We ran DFT (r2SCAN) on W3Mo3Al2 (R32) and found that its net spin moment is 0.00 Bohr magnetons per atom.

When Ba2AuO3 (C2/m) is calculated with r²SCAN+rVV10, the net spin moment is 0.00 Bohr magnetons per atom.

We ran r²SCAN+rVV10 on BaBe2As2 (P-3m1) and found that its net spin moment is 0.00 Bohr magnetons per atom.

We ran DFT (r2SCAN) on Lu2RuAl3 (#194) and found that its net spin moment is 0.00 Bohr magnetons per atom.

When Y2SiTe4 (#166) is calculated with r²SCAN+D4, the net spin moment is 0.00 Bohr magnetons per atom.

We ran DFT (r2SCAN) on Ba2Nb5O9 (#123) and found that its net spin moment is 0.00 Bohr magnetons per atom.

We ran hybrid DFT (HSE06) on MgZn2O3 (#157) and found that its net spin moment is 0.00 Bohr magnetons per atom.

We ran DFT (LDA) on TaPt27Au17B6 (#156) and found that its net spin moment is 0.00 Bohr magnetons per atom.

When Na2Th2Ir5Si5 (#38) is calculated with r²SCAN+rVV10, the net spin moment is 0.00 Bohr magnetons per atom.

We ran HSE06+D3 on TlIn7P8S32 (#81) and found that its net spin moment is 0.00 Bohr magnetons per atom.

We ran DFT (r2SCAN) on K3Yb(OH)6 (#15) (remark: the magnetic order is undecided) and found that its net spin moment is 0.06 Bohr magnetons per atom.

When dicobalt boride (Co2B) (#140) is calculated with DFT (r2SCAN), the net spin moment is 0.89 Bohr magnetons per atom. When it is measured, the saturation moment per atom is 0.507 μB (Al2Cu type, bulk magnetic measurements).

When Mg5N3 (#63) is calculated with r²SCAN+rVV10 (remark: the magnetic order is undecided), the net spin moment is 0.10 Bohr magnetons per atom.

When La2BiO2 (#64) is calculated with DFT (r2SCAN), the net spin moment is 0.00 Bohr magnetons per atom.

When Ca4GeSeS4 (#11) is calculated with r²SCAN+rVV10, the net spin moment is 0.00 Bohr magnetons per atom.

We ran DFT (r2SCAN) on Ni2Zn3Si (Fd-3m) and found that its net spin moment is 0.00 Bohr magnetons per atom.

We ran DFT (r2SCAN) on Gd6MoO12 (R-3) and found that its net spin moment is 0.00 Bohr magnetons per atom.

We ran DFT (r2SCAN) on CaAuSb (#194) and found that its net spin moment is 0.00 Bohr magnetons per atom.

When HfTi4N (#15) is calculated with DFT (r2SCAN), the net spin moment is 0.00 Bohr magnetons per atom.

We ran DFT (r2SCAN) on Ni4GaAl3 (P4/mmm) and found that its net spin moment is 0.00 Bohr magnetons per atom.

When NaFe4Pt2 (P42/mnm) is calculated with DFT (r2SCAN), the net spin moment is 1.83 Bohr magnetons per atom.

When KGaGeSe4 (#82) is calculated with r²SCAN+rVV10, the net spin moment is 0.00 Bohr magnetons per atom.

When Ni5Pd3 (#166) is calculated with DFT (r2SCAN), the net spin moment is 0.61 Bohr magnetons per atom.

We ran r²SCAN+rVV10 on CsNa3In4Te8 (P4/mcc) and found that its net spin moment is 0.00 Bohr magnetons per atom.

When Sr3LaZnRuO8 (#38) is calculated with DFT (r2SCAN) (remark: the magnetic order is undecided), the net spin moment is 0.00 Bohr magnetons per atom.

We ran r²SCAN+rVV10 on Pt7Te13 (#143) and found that its net spin moment is 0.00 Bohr magnetons per atom.

We ran r²SCAN+rVV10 on LiIn2Al2As3Se2 (#119) and found that its net spin moment is 0.00 Bohr magnetons per atom.

When MgBeSiC2 (#156) is calculated with DFT (r2SCAN), the net spin moment is 0.00 Bohr magnetons per atom.

We ran DFT (r2SCAN) on Zr12Si8SeS3 (Pmm2) and found that its net spin moment is 0.00 Bohr magnetons per atom.

We ran DFT (r2SCAN) on HfTi2C2Bi2 (#166) and found that its net spin moment is 0.00 Bohr magnetons per atom.

When ruthenium monosilicide (RuSi) (#62) is calculated with DFT (PBEsol), the net spin moment is 0.00 Bohr magnetons per atom.

We ran DFT (r2SCAN) on Sc3ThZrCN4 (P21/m) and found that its net spin moment is 0.00 Bohr magnetons per atom.